compound	space group	system	method	remark	result
tetragonal GeScInSe4	I-4m2	+2% biaxial strain in the (001) plane	LDA	-	mean density of states in a window of roughly ±0.2 eV centred on EF 0.231 states/eV per atom
tetragonal SrPd2Si2	I4/mmm	-	rev-vdW-DF2	-	mean density of states in a window of roughly ±0.2 eV centred on EF 0.579 states/eV per atom
hexagonal PtCu	P-6m2	-	PBEsol	doubtful	mean density of states in a window of roughly ±0.2 eV centred on EF 0.456 states/eV per atom
Ru3Ag	Immm	-	PBE	-	mean density of states in a window of roughly ±0.2 eV centred on EF 1.261 states/eV per atom; mean carrier speed at the Fermi energy 2.739 10⁵ m/s; unscreened plasma energy averaged over polarisation directions 4.809 eV; ⟨ρλ⟩ (orientational average) 8.040 10⁻¹⁶ Ω m²
rock-salt GaP	-	-	revPBE	-	mean density of states in a window of roughly ±0.2 eV centred on EF 0.566 states/eV per atom; mean carrier speed at the Fermi energy 7.830 10⁵ m/s; energy relative to zinc blende 433.5 meV per atom
hexagonal MgAuP	P-62m	-	PBE	-	mean density of states in a window of roughly ±0.2 eV centred on EF 0.155 states/eV per atom
L1₀-ordered AuAg	-	-	LDA	-	mean density of states in a window of roughly ±0.2 eV centred on EF 0.296 states/eV per atom; mean carrier speed at the Fermi energy 12.06 10⁵ m/s
cubic TiSi2	Fm-3m	-	PBEsol	-	mean density of states in a window of roughly ±0.2 eV centred on EF 1.075 states/eV per atom; mean carrier speed at the Fermi energy 3.510 10⁵ m/s; spin polarization near the Fermi level 10.89 %; maximum atom-resolved spin moment 0.177 μB
PtMoCSn	P3m1	at 12 GPa	r2SCAN	-	mean density of states in a window of roughly ±0.2 eV centred on EF 0.615 states/eV per atom
tetragonal Cu2NF	P-4m2	+3.6% uniaxial strain along [110], other dimensions held	LDA	-	mean density of states in a window of roughly ±0.2 eV centred on EF 0.343 states/eV per atom; mean carrier speed at the Fermi energy 3.418 10⁵ m/s
rhombohedral GeSb2Te4	R-3m	-0.75% uniaxial strain along [1-100]	r2SCAN	-	mean density of states in a window of roughly ±0.2 eV centred on EF 0.309 states/eV per atom
monoclinic ordered PtGe0.25Si0.75	Pm	-	PBE	-	mean density of states in a window of roughly ±0.2 eV centred on EF 0.234 states/eV per atom
orthorhombic Al4NSb3	Amm2	-	LAK	doubtful	mean density of states in a window of roughly ±0.2 eV centred on EF 0.217 states/eV per atom
PbGe	P3m1	-	PBEsol	-	mean density of states in a window of roughly ±0.2 eV centred on EF 0.389 states/eV per atom
hexagonal HfReS2Se2	P-6m2	-	PBE	-	mean density of states in a window of roughly ±0.2 eV centred on EF 0.404 states/eV per atom
tetragonal PtAu	P4/mmm	-0.5% biaxial strain in the (110) plane	revPBE	-	mean density of states in a window of roughly ±0.2 eV centred on EF 0.836 states/eV per atom; mean carrier speed at the Fermi energy 4.721 10⁵ m/s; strain energy Es 0.378 meV per atom; average in-plane normal stress (+ tensile, − compressive) -0.508 GPa